Simulation summary

formula; space group; case; functional; remark; result
baddeleyite-type HfO2; -; Hf vacancy (VHf), total magnetization (μB): 1 for q = -3, 0 for q = -4; DFT-HSE06; "one charge is never the lowest (negative U); the carrier changes its orbital on the way; the host also self-traps holes; such barriers missed their lab check, and real ones can be far lower"; nonradiative hole capture barrier in the Marcus approximation, charge state -4 before capture 0.04 eV
monoclinic (P21/c) Hf0.5Zr0.5O2 with Gd on 12.5% of the cation sites and compensating vacancies on 3.12% of the O sites; -; stress-free, one quasi-random Hf14Zr14Gd4O62 cell; DFT-PBEsol; -; "mean static k value at fixed strain 19.3; smallest principal component of the clamped static dielectric tensor 16.6; intermediate principal static κ at fixed strain 19.8; largest eigenvalue of the static dielectric tensor at fixed strain 21.6"
product complex of the gas-phase protolysis Rh(acac)3 + HI → Rh(acac)2I + Hacac; -; "singlet; Hacac: acetylacetone (enol), acac: acetylacetonate"; PW6B95-D3(BJ)//ωB97X-D3(BJ); not checked against measurements; ΔH(298 K) relative to separated reactants -60.8 kJ mol⁻¹
neutral Ba atom interacting with a neutral Os atom in vacuum; -; energies in the center-of-mass system, classical scattering by the repulsive branch of the lowest state identified; scalar-relativistic CCSD(T); "not checked against measurements; less sure, as one determinant describes the pair poorly"; "MTCS at 300 eV 3.79 Å²; MTCS at 1000 eV 2.23 Å²; MTCS at 3000 eV 1.26 Å²"
amorphous Ga-Zn oxide (Ga:Zn = 2:1); -; "Ga atom (with a share of the trapped electrons; neighbours O at 1.84, 1.93 and 1.99 Å; nearest metal Ga at 2.61 Å; 1.45 Å from the defect) at an O vacancy (charge 0; the missing O was bonded to 3 Ga; nearest metals Ga at 1.4 Å, Ga at 1.6 Å, Ga at 2.3 Å, Ga at 3.4 Å and Zn at 3.4 Å)"; HSE06 ΔSCF on r²SCAN geometries; "not checked against measurements; a learned potential made the glass"; Ga 2p core-level shift (CLS) from the mean Ga binding energy in the pristine film -0.35 eV
4H-SiC; P63mc; interstitial Ag, net spin 1 μB at charge +2 and 0 μB at charge +1, in a metastable form at charge +1; DFT-HSE06; "from an extrapolated curve; such barriers missed their lab check, and real ones can be far lower"; hole capture barrier Eb (classical, CCD, initial charge state q = +1) 0.07 eV
gaseous GaCl2(NCMe); -; name: (acetonitrile)dichlorogallium; ωB97M-V//ωB97X-D3(BJ); not checked against measurements; adiabatic IE 6.30 eV
Si(001)-(2×1):Cl surface, apart from the reacting sites; -; reaction Cl* + H* → HCl(g) (recombinative desorption) at the two atoms of one dimer (Si-Cl and Si-H), in-plane supercell area 2.36 nm²; transition-state theory on r²SCAN+rVV10; "this method missed its lab check on barriers; the products lie above the transition state; the saddle may be that of another motion"; "log10[k(400 °C)/s⁻¹] -5.4; log10[k(600 °C)/s⁻¹] -0.9; log10[k(800 °C)/s⁻¹] 1.9; log10[k(1000 °C)/s⁻¹] 3.8"
*AlH2Cl → *AlH2 + *Cl on theta-CuAl2(001) (Al-terminated); -; -; harmonic transition-state theory on r²SCAN+rVV10//rev-vdW-DF2; the same calculation in rev-vdW-DF2 missed its lab check on barriers; "log10 of the forward rate coefficient in s⁻¹ at 200 °C 7.9; log10 of the forward rate coefficient in s⁻¹ at 300 °C 8.7; log10 of the forward rate coefficient in s⁻¹ at 400 °C 9.4; log10 kb (s⁻¹ per site, unit coverages) at 300 °C 10.1; base-10 logarithm of the reactive sticking coefficient at 300 °C 0.0"
zinc-blende GaAs; F-43m; interstitial Si, charge +2, no free-carrier scattering, 1e20 defects/cm³; r²SCAN + T-matrix and Boltzmann transport; "this method missed its lab check on dopants that give free carriers; the defect's scattering is probably a little low"; "lattice thermal conductivity at 300 K with a boundary scattering length of 20 nm 5.18 W/(m·K); lattice thermal conductivity at 300 K with a boundary scattering length of 100 nm 10.0 W/(m·K); lattice thermal conductivity at 300 K with a boundary scattering length of 1000 nm 18.6 W/(m·K)"
bare Cu(111) surface; -; "(cyclopentadienyl)tris(dimethylamido)hafnium adsorbed on a full inhibitor layer of trichloro(propyl)silane (bound by Si(nPr)Cl3 → SiC3H7Cl2* + Cl*; 2.0 per nm²), 1.48 nm² slab cell, gas phase at 10 Pa"; transition-state theory on optB88-vdW//r²SCAN+rVV10; "not checked against measurements; with estimated vibrations"; common logarithm of the fraction of sites occupied by the intact molecule at equilibrium at 250 °C, disregarding reactions -5.9
amorphous-phase Si4O5N2; -; reaction Si-O + NH3 → Si-NH2 + H-O of one molecule with one Si-O bond, breaking one 1.67 Å bond picked so that both TS and product lie low in energy, where the target Si bonds to 3 O and 1 N and the outgoing O has 2 bonds to Si meeting at 91°; r²SCAN+rVV10; "a learned potential made the glass; the highest of 2 saddles"; zero-point energy correction to the transition-state energy relative to the free gas and the empty glass 0.02 eV